SevenNet-l3i5 (machine-learned potential) predicts that Cr5MoGe2 in P-4m2 has a formation energy of -0.16 eV per atom.
r²SCAN gives Cd₃MgZn₂Se₅Te in Cm, no. 8 a formation energy of -0.85 eV per atom.
GGA-PBEsol gives Ca6SeTe2S3 in C2 a formation energy of -1.94 eV per atom.
r²SCAN gives K₄ZnSb₂ in R3̄m, no. 166 a formation energy of -0.57 eV per atom.